| formula | system | theory | remark | mean anion shift relative to the cation sublattice [angstrom] | path-averaged Z* per anion [e] |
|---|---|---|---|---|---|
| Pca2₁ Hf0.5Zr0.5O2 with 9.38% Ti on the cation sites | fully relaxed, one Zr15Hf14Ti3O64 SQS, uniform shift-across (SA) switching path through Pbcm, O passing through the cation planes | r2SCAN+rVV10 | - | 0.725 | -2.04 |
| vacancy-compensated Ca-doped Pca2₁ Hf0.5Zr0.5O2, Ca on 3.12% of cation sites and vacancies on 1.56% of O sites | (001) layer under equibiaxial strain of -2%, one Zr16Hf15CaO63 special quasi-random cell, domain-wall-free polarization reversal through the tetragonal phase | r2SCAN+rVV10 | - | 0.555 | -2.04 |
| Pca2₁ Hf0.5Zr0.5O2 with 6.25% Ga on cation sites and 3.12% F on anion sites | zero external stress, one special quasi-random Hf15Zr15Ga2O62F2 cell, domain-wall-free switching with interchange of the spacer and polar layers | r2SCAN+rVV10 | - | 0.514 | -1.91 |
| wurtzite AlN with Ca on 8.33% of the cation sites and Ge on 8.33% of the cation sites | stress-free, one quasi-random Al40Ca4Ge4N48 cell, uniform polarization reversal through the layered hexagonal structure | r2SCAN+rVV10 | - | 1.201 | -2.99 |
| Pca2₁ ZrO2 with 6.25% Ti on the cation sites | (111) film, -3% biaxial strain, Zr30Ti2O64 SQS cell, homogeneous polarization switching with polar and spacer layers interchanged | r2SCAN+rVV10 | - | 0.629 | -1.98 |
| polar Pca2₁ phase of ZrO2 with 6.25 cat.% Sc and 6.25 cat.% Ta | zero stress, single Zr28Sc2Ta2O64 SQS, homogeneous polarization switching via the tetragonal phase | r2SCAN+rVV10 | - | 0.573 | -1.97 |
| polar orthorhombic (Pca21) ZrO2 with Ba on 3.12% of the cation sites and compensating vacancies on 1.56% of the O sites | (001) film at +1% biaxial strain, one quasi-random Zr31BaO63 cell, uniform polarization reversal through the tetragonal structure | r2SCAN+rVV10 | the tetragonal structure is no minimum here, so the path may pass by others | 0.488 | -1.94 |
| vacancy-compensated Al-doped Pca2₁ Hf0.5Zr0.5O2, Al on 6.25% of cation sites and vacancies on 1.56% of O sites | film orientation (001), biaxial strain -1%, one Hf15Zr15Al2O63 SQS, switching path: uniform, via Pbcm, oxygen through the cation planes | r2SCAN+rVV10 | - | 0.744 | -1.99 |